Computed values

PtPdV₆Si₄ [No. 6]; HISS; computed electronic band gap 0.0 eV
(100) MoNi₅ surface [No. 65], 3.6 Å film; HSE06; computed electronic band gap 0.0 eV
Mg₂Zn₆SeSTe₆ [No. 8]; HSE12; computed electronic band gap 2.5 eV
(100) SrLaGe₄ surface [No. 119], 4.5 Å film; HSE06; computed electronic band gap 0.0 eV
(010) Ti₁₃Ni₂ surface [No. 2], 12.8 Å film; HSE06; computed electronic band gap 0.0 eV
(010) Cs₂NaVO₄ surface [No. 11], 6.1 Å film; r²SCAN; computed electronic band gap 4.3 eV
(110) Rb₂TiBr₄I₂ surface [No. 12], 12.4 Å film; r²SCAN; computed electronic band gap 1.5 eV
LaIrRhSb2 [P4/nmm], (100) surface, 6.8 Å film; r2SCAN+SOC; computed electronic band gap 0.0 eV
(100) Ti₃Ta surface [No. 44], 8.4 Å film; SOGGA; computed electronic band gap 0.0 eV; vs observed: bulk Ti3Ta (phase not stated): band gap 0 eV (a metal, no gap)
KRb₃Te₂Br₈I₄ [No. 6]; MN15; computed electronic band gap 3.8 eV
ZrIrCu [No. 63]; HSE03; computed electronic band gap 0.0 eV
(100) In₂GaAs₂Sb surface [No. 119], 10.7 Å film; r²SCAN; computed electronic band gap 0.7 eV
CaMg₃C₆ [No. 6]; PBEsol; computed electronic band gap 1.2 eV
K₂NiO₂, (110)-oriented film, about 11 Å thick, with Co for the outermost Ni; N12-SX; computed electronic band gap 3.3 eV
Zr₆ON [No. 149]; WC; computed electronic band gap 0.0 eV
(112̄0) BaZnSi surface [No. 194], 8.6 Å film; r²SCAN; computed electronic band gap 0.1 eV
(010) Sr₂ScSbO₆ surface [No. 14], 5.7 Å film; HSE12s; computed electronic band gap 4.2 eV
(100) Ga₃Al₂P₅ surface [No. 5], 17.2 Å film; HISS; computed electronic band gap 2.2 eV
Sr₂TiSnO₆ [No. 225]; PBEsol0; computed electronic band gap 5.5 eV
(010) KAuCdS₂ surface [No. 13], 5.3 Å film; HSE06; computed electronic band gap 3.0 eV
Sc₄TiAs₅ [No. 87]; vdW-DF-cx; computed electronic band gap 0.0 eV
SrLaCu₂As₂ [No. 164]; HSE06; computed electronic band gap 0.0 eV
(110) MgAgP surface [No. 216], 6.4 Å film; r²SCAN; computed electronic band gap 0.2 eV
Fr₂NiF₄ [No. 139]; HSE06; computed electronic band gap 4.8 eV
Tl₅Cl₃Br₂ [No. 12]; HSE06; computed electronic band gap 3.1 eV
(100) Ta₈Ni surface [No. 139], 9.5 Å film; HSEsol; computed electronic band gap 0.0 eV
(100) Ni₇Cu₃ surface [No. 12], 12.3 Å film; PBEsol; computed electronic band gap 0.0 eV
Mn₂Rh₃Ge, (010)-oriented film, about 13 Å thick (on the ordered crystal's own axes), with Re for the outermost Mn; PBEsol+DMFT; computed electronic band gap 0.0 eV
Pt₄S₂Se₃Te₃ [No. 8], 2D form, 2 layers; HSE06+D3(BJ); computed electronic band gap 0.0 eV
(010) SrInClBr₂ surface [No. 11], 14.1 Å film; r²SCAN; computed electronic band gap 3.6 eV
Mo₂Zn, (101̄0)-oriented film, about 12 Å thick ({211} on the underlying cubic axes), with Nb for the outermost Mo; r²SCAN; computed electronic band gap 0.0 eV
InGa2AlO6 [C2/c], (110) surface, 13.0 Å film; sX-LDA; computed electronic band gap 3.5 eV